{"formula": "4H-SiC(0001) slab with every top-layer silicon atom terminated by one hydrogen atom", "case": "reaction Si-H* + MoOCl4 → Si-MoOCl3* + HCl, 0.98 nm² cell, gas at 10 Pa", "xc": "transition-state theory on r²SCAN+rVV10", "remark": "this method missed its lab check on sticking probabilities; a lower path may exist; a spin crossing wasn't calculated; an electron probably moves on adsorption; on the hexagonally stacked one of this polytype's two terraces; with estimated vibrations", "log10 of the prefactor of the reaction from the adsorbed state in s⁻¹ (250 °C)": 11.6, "log10 of the rate constant of the reaction from the adsorbed state in s⁻¹ (250 °C)": -13.4}